DFT results

[PBEsol] Al2B4As3PSb2 in Cm, +3% uniaxial strain along [010]: strain energy per atom = 8.137 meV/atom, σ_uniaxial (tensile > 0) = 4.793 GPa
[r²SCAN] Ba3Mg2Cu2Sb4 in P-3m1, trigonal: lattice constant a = 4.683 Å, c lattice constant = 17.75 Å, ρ = 5.295 g/cm^3, average nearest-neighbour interatomic distance = 2.985 Å
[rVV10] C14H10Cl4FeO2S7 in P-1, triclinic: softest optical mode frequency at q = 0 (negative if unstable) = 24.76 cm^-1
[PBEsol] WO3 in P-421m: computed minimum direct energy gap = 1.058 eV; vs experiment: WO3 (P21/c): smallest direct gap 3.5 eV (direct optical gap, photoelectrochemical)
[AM05] RbTl2TaSe4 in I-42m: computed minimum direct energy gap = 2.204 eV
[PBEsol] In4B3P7 in Imm2, at 6 GPa: computed band-gap energy = 0.2 eV
[PBEsol] PuPd in Pnma: magnetic moment = 2.8 Bohr magnetons per atom
[r²SCAN] MnFeCo3Ni3 in Cccm, +2% biaxial strain in the (001) plane, other dimensions held: average nearest-neighbour interatomic distance = 2.510 Å, minimum first-shell coordination distance d_min of Fe = 2.507 Å, longest Fe bond length in the first coordination shell = 2.546 Å
[r²SCAN] YScN2 in R-3m, rhombohedral: ρ = 5.149 g/cm^3, average nearest-neighbour interatomic distance = 2.333 Å
[vdW-DF] Y2BiO2 in I4/mmm, tetragonal: enthalpy of formation = -2.9 eV atom⁻¹
[r²SCAN] ordered Ta0.25Nb0.75N in Cm, monoclinic (remark: doubtful): enthalpy of formation = -1.3 eV atom⁻¹
[PBEsol] Ta4Mo2C3 in P3m1, trigonal: C44 = 129.6 GPa, ν_VRH = 0.269, longitudinal sound velocity vl (polycrystalline) = 5.961 km s⁻¹, transverse acoustic velocity vT in polycrystalline form = 3.350 km s⁻¹, Debye temperature from elastic wave velocities = 470.2 K
[AM05] Ag5Cu in P4/mmm, tetragonal (remark: without LO-TO splitting): ω_max(Γ) = 213 cm^-1
[LDA] Lu3InC in Pm-3m, cubic: enthalpy of formation = -0.6 eV atom⁻¹
[HSE06] ordered Ge0.5Si0.5C in R3m, rhombohedral: computed minimum direct energy gap = 2.949 eV
[r²SCAN+D3(BJ)] Bi4Ti3O12 in I4/mmm, tetragonal: computed minimum direct energy gap = 2.857 eV